crystal & case & method & remark & C_Q(⁷¹Ga) [MHz] \\
\hline
amorphous In-Ga oxide (In:Ga = 1:5) & Ga atom (bonded to 4 O at 1.83 to 1.86 Å), defect-free, quenched sample 4 & r2SCAN with semicore states & such values missed their lab check; a learned potential made the glass; the sign means little, as η is near 1 & 15.8 \\
Ga-Zn-O in the amorphous phase (Ga:Zn at. ratio 5:1) & Ga atom (bonded to 5 O; 2.95 Å from the defect) at interstitial H (charge -1; as a hydroxyl; nearest metals Ga at 2.5 Å, Zn at 2.6 Å, Ga at 2.7 Å, Zn at 2.8 Å and Ga at 3.0 Å) & HSE06 on r2SCAN geometries & such values missed their lab check; a learned potential made the glass; metals trap two of the electrons & -23.0 \\
amorphous Ga2O3 & Ga atom (bonded to 5 O; 3.91 Å from the defect) (the higher in coupling of 2 such) at an O vacancy holding one H (charge +1; as H on metal; the missing O was bonded to 3 Ga; nearest metals Ga at 1.7 Å, Ga at 1.9 Å, Ga at 2.8 Å, Ga at 2.9 Å and Ga at 3.2 Å) & LAK on r2SCAN geometries & such values missed their lab check; a learned potential made the glass & -19.4 \\